Computed values

## cadmium telluride (CdTe), neutral cadmium-on-tellurium antisite (CdTe), periodic cell with 32 atoms
LDA results
remark: doubtful: the moment doesn't fit the electron count, so bands are partly filled on this k-mesh
net spin magnetic moment per cell: 0.591 Bohr magnetons
maximum site-projected spin moment: 0.168 Bohr magnetons

## NbZrCN [P4/mmm, tetragonal], vanadium-for-zirconium substitution, doped with 25% vanadium
r2SCAN results
D(E) averaged from about 0.4 eV below to about 0.4 eV above EF: 0.378 states/eV per atom
spin polarisation near the Fermi level: 6.85 %

## ordered In0.5Al0.5N [I-42d, tetragonal]
LDA results
E_f: -0.91 eV/atom

## Sn3Ba5 [Fmmm, orthorhombic], arsenic-for-tin substitution (AsSn) (8-fold site), on 1 of 12 sublattice sites
PBE results
D(E) averaged from about 0.4 eV below to about 0.4 eV above EF: 0.582 states/eV per atom

## NiCoB [Ima2, orthorhombic]
PET-OMat-S (machine-learned potential) results
remark: without LO-TO splitting
ω_max(Γ): 505 cm^-1

## Cu2SrSb2 [P4/nmm, tetragonal], (100) face, 6.9 Å thick
r2SCAN results
remark: doubtful: it includes the strain energy of another functional's geometry
specific surface energy: 0.66 J/m^2

## CuPt-ordered InGaP2 [R3m], (11-20) surface, 8.0 Å film
LAK results
E_vac − E_CBM: 3.87 eV

## rutile MoO2 [P42/mnm], (001) surface, 4.0 Å film
rVV10 results
WF: 3.68 eV
lab value: MoO2 (P21/c): work function = 5.9 eV (photoemission spectroscopy)